1. MoTe2(001) (P2_1/m)/Y2SiO5(10-1) (C2/c) Schottky contact: r²SCAN+rVV10 with HSE06 band edges (remark: this method failed a lab check: a barrier's change between two metals on one substrate) barrier height ΦBn 3.70 eV, barrier height ΦBp 2.86 eV
2. LaOF(100) (P4/nmm) deposited on Bi2S3(100) (Pnma): r²SCAN+rVV10 with HSE06 band edges valence-band offset (LaOF minus Bi2S3) -1.10 eV
3. VIr3/diamond(001) metal-semiconductor junction: r²SCAN with HSE06 band edges (remark: this method failed its lab check) barrier height ΦBn 4.06 eV, barrier height ΦBp 1.23 eV
4. interface between crystalline Ir3W and a-HfO2, interfacial oxygen 7 nm⁻²: DFT-r2SCAN (remark: a learned potential made the glass) vacuum work function of the separated metal slab 6.297 eV, work of separation W_sep without relaxation 2.466 J/m^2
5. Pd3P/SiGe(110) metal-semiconductor junction: r²SCAN with HSE06 band edges (remark: this method failed its lab check) barrier height ΦBn 0.75 eV, barrier height ΦBp 0.28 eV
6. Pm-3m CsBr(110) on P63/mmc MoSe2(0001): r²SCAN+rVV10 with HSE06 band edges valence-band offset (CsBr minus MoSe2) -0.96 eV, conduction-band offset (CsBr minus MoSe2) 3.21 eV
7. TiO2(100) (P4_2/mnm)/Al2O3(100) (C2/m) junction: r²SCAN+rVV10 interface separation energy 0.70 J/m^2, shortest interatomic distance across the interface 1.88 Å, dipole-induced potential shift at the interface 0.48 eV
8. a-Ga0.9Si0.1O1.13N0.28/GaN heterojunction: dielectric-dependent PBE0 (remark: a learned potential made the glass) theoretical dielectric film band gap (Eg) 3.963 eV
9. Bi(01-12) (R-3m)/AgTaF6(102) (P4_2/mcm) junction: r²SCAN+rVV10 (remark: this method failed a lab check: work of separation) interface separation energy 0.35 J/m^2
10. SiO2/Ge0.25Si0.75(001) junction: r²SCAN+rVV10 (remark: an idealized interface; not checked against measurements) high-frequency (clamped-ion) inverse interface capacitance 4.8 m²/F, ΔEOT (frozen ions) 1.6 Å
11. Au(111) on TeO2(101) (paratellurite structure): r²SCAN+rVV10 interfacial distance 2.56 Å
12. interface between NbZr and a-ZrO2: DFT-r2SCAN (remark: a learned potential made the glass) vacuum work function of the separated metal slab 3.513 eV, work of separation W_sep without relaxation 4.067 J/m^2
13. Si→S substitution at the NiSi2(110)/Si(110) junction interface, 1.59 × 10¹⁴ atoms per square centimeter: DFT-HSE06 (remark: an idealized interface; the same calculation in r2SCAN failed its lab check) interface segregation energy E_seg with respect to bulk Si -1.51 eV, segregation energy from bulk NiSi2 -1.15 eV, energy to move the dopant from the silicon interior to the NiSi2 interior -0.36 eV, electron Schottky barrier height shift, doped minus undoped -0.11 eV
14. Ge(110) (Fd-3m) deposited on CuAlSe2(110) (I-42d): r²SCAN+rVV10 with dielectric-dependent hybrid r²SCAN band edges (remark: not checked against measurements) valence-band offset (Ge minus CuAlSe2) 1.38 eV, conduction-band offset (Ge minus CuAlSe2) -0.57 eV
15. Cu3Sn(001) (Pmmn)/TaC(100) (Fm-3m) junction: r²SCAN+rVV10 interface separation energy 1.51 J/m^2, shortest interatomic distance across the interface 2.00 Å, work function difference (Cu3Sn minus TaC) 1.01 eV
16. Zr2Rh/AlN(000-1) metal-semiconductor junction: r²SCAN with HSE06 band edges (remark: this method failed its lab check) barrier height ΦBn 1.70 eV, barrier height ΦBp 3.91 eV
17. P6/mmm LaCu2(10-11) on Fm-3m ScSe(100): r²SCAN+rVV10 interface separation energy 1.21 J/m^2, shortest interatomic distance across the interface 2.53 Å, work function difference (LaCu2 minus ScSe) 0.13 eV
18. amorphous SiO2/largely crystalline HfO2 with an oxide layer of 75% B and 25% La: r²SCAN with HSE06's opening (remark: a learned potential made the glass) theoretical electronic band gap of the slab model 5.003 eV
19. ScNi/CdSe(0001) metal-semiconductor junction: DFT-r2SCAN energy per unit interface area -1.02 J/m^2
20. AuGa2/Ge(111) metal-semiconductor junction: r²SCAN with HSE06 band edges (remark: this method failed its lab check) barrier height ΦBn 0.65 eV, barrier height ΦBp 0.01 eV
21. Sn-terminated orthorhombic perovskite-structured CaSnO3(010) covered by In(101): r²SCAN+rVV10 (remark: this method failed its lab check) work of interfacial separation per unit area 1.19 J/m^2, metal–substrate work of adhesion Wa (not exceeding 2σ_metal) 1.03 J/m^2, Young's contact angle 0 °
22. interface of Ga0.4375Al0.5625N with Ga0.8125Al0.1875N, (10−10) orientation, at the in-plane lattice constant of GaN: HSE06 + SOC (remark: this method failed a lab check: barrier for holes) valence-band offset (Ga0.4375Al0.5625N minus Ga0.8125Al0.1875N) -0.226 eV
23. ZrSe2/WTe2 heterobilayer: r²SCAN+rVV10 with HSE06 band edges (remark: unreliable, as it has next to no gap) conduction-band offset (ZrSe2 minus WTe2) -1.168 eV
24. Im-3m Li(100) on P-3m1 Ge2As2Te5(0001): r²SCAN+rVV10 (remark: this method failed a lab check: work of separation) interface separation energy 3.67 J/m^2
25. Ta3B2(100) (P4/mbm)/BaNiF6(11-20) (R-3m) junction: r²SCAN+rVV10 shortest interatomic distance across the interface 1.93 Å, dipole-induced potential shift at the interface -2.95 eV
26. HfNBr/GaGeTe heterobilayer: r²SCAN+rVV10 areal binding energy 13.03 meV/Å², interlayer distance 3.654 Å, interface dipole (ID) -0.092 eV
27. interface between largely disordered Ag3Y and a-HfO2, interfacial oxygen 7 nm⁻²: r²SCAN with HSE06 band edges (remark: a learned potential made the glass; doubtful) barrier height ΦBp 3.549 eV
28. Ti6O(10-10) (P-31c)/ZnO(10-10) (P6_3mc) Schottky contact: r²SCAN+rVV10 with HSE06 band edges (remark: this method failed a lab check: a barrier's change between two metals on one substrate) barrier height ΦBn -0.37 eV, barrier height ΦBp 2.90 eV
29. amorphous Si0.8Nb0.2O2.1 on GaN: r²SCAN with hybrid band edges (remark: a learned potential made the glass; this method failed a lab check: barrier for electrons) conduction-band offset (Si0.8Nb0.2O2.1 minus GaN) 2.368 eV
30. monoclinic tungsten trioxide-structured WO3(001) covered by Pd(001): r²SCAN+rVV10 (remark: this method failed a lab check: a work of adhesion's change between two substrates) work of interfacial separation per unit area 0.71 J/m^2, metal–substrate work of adhesion Wa (not exceeding 2σ_metal) 0.71 J/m^2, Young's contact angle 131 °
31. I4/mmm Ba4As2O(001) on Aea2 Si2CN4(100): r²SCAN+rVV10 interface separation energy 0.80 J/m^2, shortest interatomic distance across the interface 2.42 Å, dipole-induced potential shift at the interface -1.67 eV
32. NbCrN on AlSb(001): r²SCAN with HSE06 band edges (remark: this method failed its lab check) barrier height ΦBn 1.20 eV, barrier height ΦBp 0.37 eV